## pre-perovskite lead(II) titanate (No. 87), Ti-site Mo
the study of a defect (r2SCAN, against HSE06's band edges) results
ΔE_f of the defect at midgap under optimal growth conditions for its formation: -0.50 eV

## SnGe2Si (No. 122), Ge-site Al
the study of a defect (r2SCAN, against HSE06's band edges) results
ΔE_f of the defect at midgap under optimal growth conditions for its formation: 0.24 eV

## AgGaTeS (No. 9), S-site Sb
the study of a defect (r2SCAN+rVV10, against HSE06's band edges) results
ΔE_f of the defect at midgap under optimal growth conditions for its formation: 1.01 eV

## Ag2CdSnSe2S2 (No. 5), Sn-site Ga
the study of a defect (r2SCAN+rVV10, against HSE06's band edges) results
ΔE_f of the defect at midgap under optimal growth conditions for its formation: 0.51 eV

## Mg2GaSbN4 (No. 31), Co interstitial
the study of a defect (r2SCAN, against HSE06's band edges) results
ΔE_f of the defect at midgap under optimal growth conditions for its formation: 3.52 eV
energy to form the interstitial from its elemental reservoir at a mid-gap Fermi level: 2.95 eV

## CdBe4Te5 (I-4m2), Ge on Te's site
the study of a defect (r2SCAN+rVV10, against HSE06's band edges) results
ΔE_f of the defect at midgap under optimal growth conditions for its formation: 0.92 eV

## Cu2CdGeSeS3 (No. 8), Zn interstitial
the study of a defect (r2SCAN, against HSE06's band edges) results
ΔE_f of the defect at midgap under optimal growth conditions for its formation: 2.73 eV
energy to form the interstitial from its elemental reservoir at a mid-gap Fermi level: 1.36 eV

## wurtzstannite Cu2HgGeS4, Ag interstitial
the study of a defect (r2SCAN, against HSE06's band edges) results
ΔE_f of the defect at midgap under optimal growth conditions for its formation: 1.38 eV
energy to form the interstitial from its elemental reservoir at a mid-gap Fermi level: 1.27 eV